Compound & Symmetry & Theory & Bulk modulus [GPa] \\
\hline
trigonal Sr$_{2}$CaTe$_{3}$ & P$\bar{3}$m1 & DFT (PBEsol) & 37 \\